Calculated properties

DFT-PBEsol gives Mo_Bi (site 1 of 2) in monoclinic BaBiO₃ in C2/m (substituted fraction x = 1/6) a density of states N(E) averaged over approximately E_F ± 0.4 eV of 0.102 states/eV per atom.
DFT-HSE06 predicts that Co_Ni in B20 NiSi in P2₁3 (25% Co substitution) has a density of states N(E) averaged over approximately E_F ± 0.4 eV of 0.178 states/eV per atom.
DFT-HSE06 predicts that neutral V_Te (next to 5 Ag and 1 Sb) in monoclinic Ag₃SbTe₄ in C2/m (cell size N_atoms = 24) has a density of states N(E) averaged over approximately E_F ± 0.4 eV of 0.374 states/eV per atom.
DFT-PBEsol gives a neutral Nb vacancy in HfNbO4 in P-421m (24-atom cell) (remark: doubtful: a missing or small moment may come from starting with too little spin, or none) a density of states N(E) averaged over approximately E_F ± 0.4 eV of 0.385 states/eV per atom.
DFT-HSE06 predicts that Sr_K in cubic K₂HfTaO₆ in Fm3̄m (substituted fraction x = 1/8) has a density of states N(E) averaged over approximately E_F ± 0.4 eV of 0.344 states/eV per atom.
DFT-HSE06 gives Ti10PtSb5 in I422 a density of states N(E) averaged over approximately E_F ± 0.4 eV of 0.525 states/eV per atom.
DFT-HSE06 predicts that a neutral Al vacancy (3-fold site) in Ba5Al5Si in P-6m2 (44-atom cell) (remark: doubtful) has a density of states N(E) averaged over approximately E_F ± 0.4 eV of 0.326 states/eV per atom.
MS1 predicts that neutral V_Hf in cubic Hf₆Zr₂N in Fm3̄m (cell size N_atoms = 36) has a density of states N(E) averaged over approximately E_F ± 0.4 eV of 1.008 states/eV per atom.